[r2SCAN] Hf2PdCu in No. 123, point defect Sc_Hf, substituted fraction x = 1/16: unit-cell parameter a = 3.266 Å, c-axis lattice parameter = 6.512 Å, average distance from the dopant site to its 14 nearest neighbors = 3.025 Å, ΔV/V (per-atom volumes) = 0.041 %
[HSE12s] Sr2HfTe4 in No. 55, (010) slab, film 13.1 angstroms in thickness: electron affinity χ = 3.51 eV
[PET-OMat-S (machine-learned potential)] NbAgIn in Cmcm: volume per atom = 19.3 Å³ per atom
[r2SCAN] BaAg3Te3 in No. 148: unit-cell parameter a = 7.990 Å, c-axis lattice parameter = 24.28 Å
[LDA] PdAg2GaF6 in No. 2, (110) slab, film 6.5 angstroms in thickness: electronic density of states near the Fermi level (within about 0.2 eV) = 0.498 states/eV per atom
[HSE06] Ti2RuAu in No. 123, point defect Hf_Ti, substituted fraction x = 1/16: electronic density of states near the Fermi level (within about 0.4 eV) = 0.593 states/eV per atom
[vdW-DF2] La2Y4Sn3O2 in I4/mmm, (101) surface, 9.1 Å film: electronic density of states near the Fermi level (within about 0.2 eV) = 0.699 states/eV per atom
[r2SCAN+SOC] Mg4AuZn3 in R-3m: electronic density of states near the Fermi level (within about 0.4 eV) = 0.282 states/eV per atom
[GW (G0W0 from r2SCAN)] ordered Sr0.5Ca0.5S0.5Se0.5 in No. 160: calculated largest energy gap near the Fermi level = 3.864 eV, calculated gap between the highest occupied and lowest unoccupied levels = 3.864 eV
[r2SCAN+rVV10] SrTi4O8 in No. 166, point defect Mn_Ti (site 1 of 2), substituted fraction x = 1/8 (remark: doubtful: the cells may be in different spin or electronic states, so their differences needn't come from the stated change): substitution energy = 2.09 eV
[WC] HfPd2Au6, (100) thin film, film thickness ~12 Å, plane indexed on the ordered lattice: E_vac − E_F = 4.66 eV
[PBEsol+DMFT] Mg4VO5 in No. 87, (001) slab, film 4.2 angstroms in thickness (remark: not the ground state): largest screened d-shell local moment in the paramagnetic phase = 2.940 Bohr magnetons, largest equal-time local magnetic moment of any d shell = 3.002 Bohr magnetons
[HSE06+D3(BJ)] Sb4Te3 in No. 12, point defect Sn_Sb (site 4 of 4), substituted fraction x = 1/24: calculated gap between the highest occupied and lowest unoccupied levels = 0.000 eV
[r2SCAN] ordered Hf1.5Zr0.5N in No. 12, neutral point defect V_N (next to 5 Hf and 1 Zr), calculated in a cell of 36 atoms: average outward breathing displacement of the defect's nearest neighbours = 0.054 Å, maximum change in position of a host atom = 0.059 Å
[r2SCAN] Sc3Ru2Cu in P4/mmm: volume per atom = 16.6 Å³ per atom
[OFR2] LiTlZnSe2 in No. 156 (remark: doubtful: it includes the strain energy of another functional's geometry): ΔH_f = -0.79 eV atom⁻¹
[MS0] GeI2 in P63mc, sheet, 2 layers: direction-averaged hole mass m_h (harmonic mean) = 1.070 m0
[rSCAN] BiSbSTe2 in No. 8, two-dimensional structure, layer number N = 1: calculated bandgap energy = 1.21 eV
[LDA] Ge8Sn4SeSTe10 in No. 8 (remark: doubtful: the cells may differ in a second way, such as a distortion that only some of them made, so their differences needn't come from the stated change): m_e* = 0.21 m0
[PBEsol+DMFT] stannite-type Cu2CoGeS4 (remark: not the ground state): largest screened d-shell local moment in the paramagnetic phase = 2.796 Bohr magnetons, largest equal-time local magnetic moment of any d shell = 2.849 Bohr magnetons
[r2SCAN] Mg2PtPd in No. 65, point defect Ni_Pt, substituted fraction x = 1/8: unit-cell parameter a = 6.038 Å, unit-cell edge length b = 6.812 Å, c-axis lattice parameter = 3.003 Å, average distance from the dopant site to its 12 nearest neighbors = 2.800 Å, ΔV/V (per-atom volumes) = -0.580 %
[HSE06] Pd2Ni2Zn3 in R-3m, (10-11) surface, 10.5 Å film: E_vac − E_F = 4.03 eV
[r2SCAN+D3(BJ)] LiTiSi2O6 pyroxene, (001) slab, film 9.9 angstroms in thickness: ionization energy = 5.86 eV
[r2SCAN+D3(BJ)-ATM] Mg2InN in No. 166, (11-20) slab, film 8.0 angstroms in thickness: specific surface energy = 1.31 J m⁻²